First-principles data

crystal, case, theory, remark, result
α-cristobalite SiO2(101) with a single-silanol density of 4.9 nm⁻², "reaction O-Pd(acac)* + HCOOH → O-Pd(O2CH)* + Hacac (co-reactant's ligand exchange; following O-H* + Pd(acac)2 → O-Pd(acac)* + Hacac; the grafted Pd is bonded to one O and one OH of the surface), 1.63 nm² surface cell", rev-vdW-DF2//r2SCAN+rVV10, not checked against measurements; other bonds change too, "reaction energy after byproduct desorption, relative to the separated reactants 1.07 eV; gaseous product desorption energy 0.62 eV"
reaction Hf(cyclo[CCHCHCHCH])Cl3* → HfCl3* + cyclo[CCHCHCHCH]* on Si-terminated HfSi(210) (axes b < c < a), -, RPBE//rev-vdW-DF2, "this method puts whole depositions too far uphill; an adsorbate's ring lies on the surface, and has nearly left its metal", energy of reaction with all species adsorbed separately -0.49 eV
reaction O2* → 2 O* on Ru(10-15) precovered with 0.6 cymene per nm², "1.69 nm² cell, cymene: p-cymene", r2SCAN+rVV10//rev-vdW-DF2, not checked against measurements; an adsorbed state may be short-lived; it may split as it lands; the search may have missed a lower arrangement of the layer, energy of reaction with all species adsorbed separately -3.63 eV
the reaction Al(CH3CH(CH2)CH3)2(MeCp)* → Al(CH3CH(CH2)CH3)(MeCp)* + CH3CH(CH2)CH3* on Al-terminated D023-ZrAl3(110), -, r2SCAN+rVV10//rev-vdW-DF2, this method puts whole depositions too far uphill, energy of reaction with all species adsorbed separately -0.54 eV
reaction Si3H8* → SiH3SiH2* + SiH3* on Si-terminated CoSi2(111) precovered with 2.7 Me-amd per nm², "1.49 nm² cell, Me-amd: N,N'-dimethylacetamidinate", optB88-vdW//rev-vdW-DF2, "not checked against measurements; the layer rearranges into a higher form than its reference, and a lower one may exist; the layer has a lower arrangement that the search missed", energy of reaction with all species adsorbed separately -1.36 eV
the reaction AlHI* → AlH* + I* on Al-terminated NiAl(100), -, rev-vdW-DF2, this method puts whole depositions too far uphill, energy of reaction with all species adsorbed separately -0.52 eV
adsorbed CCCHC(CF)O → adsorbed CCCHC(C)O + adsorbed F on θ-CuAl2(101) with Al/Cu termination, -, rev-vdW-DF2, not checked against measurements, energy of reaction with all species adsorbed separately -1.94 eV
CH3CHCH2* dissociation to CH3CHCH* + H* at the (100) surface of rhodium, -, r2SCAN+rVV10//rev-vdW-DF2, not checked against measurements, energy of reaction with all species adsorbed separately -0.27 eV
InGaZnO4 glass, "reaction Zn-O + HBr → Zn-Br + H-O of one molecule with one Zn-O bond, at one 1.97 Å bond picked for a low product, with the attacked Zn bonded to 4 O, and the leaving O to 2 Zn and 2 In at angles of 84°, 113° and 166° to the bond", PBE0-D3(BJ) on r2SCAN+rVV10 geometries, the same calculation in r2SCAN+rVV10 missed its lab check on reaction energies; a learned potential made the glass; other bonds change too; the search is unsure in glasses with a metal; the molecule falls apart with no barrier; the attacked bond doesn't fully break, ΔEr with respect to the isolated gas molecule and the empty glass host (exothermic if < 0) -1.07 eV
reaction SiF* + H* → HF* + Si* on Ir(100), -, r2SCAN+rVV10//rev-vdW-DF2, not checked against measurements, energy of reaction with all species adsorbed separately 2.42 eV
GeO2 glass, "reaction Ge-O + HCl → Ge-Cl + H-O of one molecule with one Ge-O bond, for one representative 1.75 Å Ge–O bond, attacked Ge coordinated by 4 O, leaving O by 2 Ge, Ge–O–Ge angle 126°", r2SCAN+rVV10, this method missed its lab check on reaction energies; a learned potential made the glass, ΔEr with respect to the isolated gas molecule and the empty glass host (exothermic if < 0) 0.42 eV
ZnSnO3 glass, "reaction Sn-O + H2 → Sn-H + H-O of one molecule with one Sn-O bond, for one 1.96 Å bond chosen for a low-energy transition state, attacked Sn bonded to 5 O, leaving O bonded to 2 Zn and 1 Sn at 104° and 124° to that bond", r2SCAN+rVV10, this method missed its lab check on reaction energies; a learned potential made the glass; the search is unsure in glasses with a metal; reducing the cations instead may be far more favourable; the attacked bond doesn't fully break; the energy may include a settling of the glass, ΔEr with respect to the isolated gas molecule and the empty glass host (exothermic if < 0) 0.38 eV
reaction vtms* → Si(CH3)2(CHCH2)* + CH3* on Al/Cu-terminated η2-CuAl(001) (axes b < c < a), "vtms: vinyltrimethylsilane, SiC5H12", RPBE//rev-vdW-DF2, not checked against measurements, energy of reaction with all species adsorbed separately -0.03 eV
ScF3(100) at its fivefold site, "ligand transfer F* + In(CH3)3 → CH3* + InF(CH3)2, which hands CH3 to a top Sc atom (originally bonded to 5 F), 1.62 nm² cell", ωB97M-V//r2SCAN+rVV10, not checked against measurements; the product has a lower form, reaction energy ΔE = E(separated products) − E(separated reactants) 1.97 eV
HfAl2O5 glass, "reaction Hf-O + HCl → Hf-Cl + H-O of one molecule with one Hf-O bond, averaged over 3 representative bonds", r2SCAN+rVV10, this method missed its lab check on reaction energies; a learned potential made the glass; the search is unsure in glasses with a metal; many such bonds gave no path; at some sites the attacked bond doesn't fully break, ΔEr with respect to the isolated gas molecule and the empty glass host (exothermic if < 0) 1.62 eV
"WCl6* → WCl5* + Cl* on W-precovered, Si-terminated tetragonal WSi2(112) (18.5 W/nm²)", 1.24 nm² surface supercell, rev-vdW-DF2, this method puts whole depositions too far uphill; an adsorbed state may be short-lived; it may split as it lands; the layer is metastable, energy of reaction with all species adsorbed separately -4.81 eV
reaction AlO* → Al* + O* on the Al/Ru-terminated RuAl(110) surface, -, optB88-vdW//rev-vdW-DF2, this method puts whole depositions too far uphill, energy of reaction with all species adsorbed separately -0.03 eV
otherwise clean GaN(10-10) surface, "reaction GaCl2* + H* → GaCl* + HCl(g) (elimination from an adsorbed fragment; the group's Cl leaves with the other site's H) at two bonded surface atoms (Ga-H and N-GaCl2), surface cell area 1.32 nm²", HSE06-D3(BJ)//r2SCAN+rVV10, not checked against measurements; the surface rearranged as it relaxed, reaction energy ΔEr to the isolated products 1.59 eV
amorphous Al2SiO5, "reaction Al-O + HCl → Al-Cl + H-O of one molecule with one Al-O bond, at one 1.92 Å bond picked for a low transition state, with the attacked Al bonded to 5 O, and the leaving O to 3 Al at angles of 124° and 127° to the bond", PBE0-D3(BJ) on r2SCAN+rVV10 geometries, the same calculation in r2SCAN+rVV10 missed its lab check on reaction energies; a learned potential made the glass; the search is unsure in glasses with a metal, ΔEr with respect to the isolated gas molecule and the empty glass host (exothermic if < 0) -1.05 eV
CCHCHCHC* → CCHCCHC* + H* on Si-terminated TiSi(210) (b < c < a), -, rev-vdW-DF2, not checked against measurements, energy of reaction with all species adsorbed separately 0.33 eV
"step CH3NH2* → CH3* + NH2* on the tetragonal polymorph of MoSi2, (110) facet, Mo/Si-terminated", -, r2SCAN+rVV10//rev-vdW-DF2, not checked against measurements, energy of reaction with all species adsorbed separately -0.19 eV
dissociation of adsorbed AlH(CH3)2 into adsorbed Al(CH3)2 and H on Al/Ir-terminated IrAl(110) with 9.8 preadsorbed F atoms per nm², 1.02 nm² surface supercell, r2SCAN+rVV10//rev-vdW-DF2, "this method puts whole depositions too far uphill; the surface itself rearranges; the layer rearranges into a higher form than its reference, and a lower one may exist; an adsorbed state may be short-lived; it may split as it lands; the layer has a lower arrangement that the search missed; the search may have missed a lower arrangement of the layer; may include a further rebuilding of the surface", energy of reaction with all species adsorbed separately 0.13 eV
reaction Hf(CH3O)(MeCp)2(CH3)* → Hf(MeCp)2(CH3)* + CH3O* on Hf/N-terminated HfN(100), -, rev-vdW-DF2, this method puts whole depositions too far uphill, energy of reaction with all species adsorbed separately 0.23 eV
SiF2N(CH3)2* dissociation to SiFN(CH3)2* and F* on C54-phase TiSi2(131) with mixed Si/Ti termination (indexed with a < b < c), -, optB88-vdW//rev-vdW-DF2, not checked against measurements, energy of reaction with all species adsorbed separately -0.44 eV
reaction SiH3Cl* → SiH2Cl* + H* on Si-terminated IrSi(011) (axes b < a < c) precovered with 2.5 CH2CHCH2 per nm², 1.57 nm² surface supercell, rev-vdW-DF2, not checked against measurements, energy of reaction with all species adsorbed separately -2.10 eV
otherwise H-terminated Si(110), "reaction I* + H* → HI(g) (recombinative desorption) at two bonded surface atoms (Si-I and Ge-H), 1.25 nm² surface cell", r2SCAN+rVV10, not checked against measurements, "reaction energy ΔE with the products at infinite separation 2.73 eV; energy of reaction to the adsorbed products, without desorption 2.40 eV; gaseous product desorption energy 0.32 eV"
"Si(100)-(2×1), with one Br on each dimer atom", "etch step (*Si)2(*SiBr)SiBr + Br(g) → (*Si)2SiBr2 + *SiBr• (Br• breaking the Si-Si dimer bond), 1.18 nm² cell", r2SCAN+rVV10, not checked against measurements; the product isn't quite the equation's; without the halogen atom's spin-orbit coupling, "product energy relative to the isolated reactants, at the most favourable site found -0.43 eV"
"fluorinated monoclinic ZrO2(-111), with 18.0 F per nm²", "ligand transfer F* + HCOOH → HCOO* + HF, which hands HCOO to a top Zr atom (originally bonded to 5 F and 3 O), 1.33 nm² cell", rev-vdW-DF2//r2SCAN+rVV10, "not checked against measurements; the product has a lower form; the starting site has a lower form; the surface is metastable, as it has a lower form", reaction energy ΔE = E(separated products) − E(separated reactants) 0.30 eV; E_des of the gaseous product 0.49 eV
otherwise H-covered 3C-SiC(001)-2×1, "reaction PH2* → PH* + H* (decomposition of an adsorbed fragment; the group's H moves to a surface Si atom that is bonded to its site) at the two atoms of one dimer (Si-PH2 and bare Si), surface cell area 1.52 nm²", ωB97M-V//r2SCAN+rVV10, not checked against measurements; the reference surface relaxed to a lower form, reaction energy (ΔE_rxn) -0.32 eV
reaction Ta(NH2)Cp(CO)2* → TaCp(NH)(CO)2* + H* on N-terminated ε-TaN(10-11), -, optB88-vdW//rev-vdW-DF2, this method puts whole depositions too far uphill, energy of reaction with all species adsorbed separately -1.14 eV
"W(110) surface reaction step Al(CH3)3(s) + WO2Cl2(s) → Al(CH3)3Cl(s) + WO2Cl(s), with (s) denoting an adsorbed surface species", -, r2SCAN+rVV10//rev-vdW-DF2, this method puts whole depositions too far uphill; a pose with a barely broken bond is lower; a bond is so stretched that an adsorbate may be little more than its pieces, energy of reaction with all species adsorbed separately -0.77 eV
reaction MoO2(CH3C(O)CHC(CH2)O)(acac)* → MoO2(acac)* + CH3C(O)CHC(CH2)O* on Mo(111), acac: acetylacetonate, RPBE//rev-vdW-DF2, this method puts whole depositions too far uphill, energy of reaction with all species adsorbed separately -0.71 eV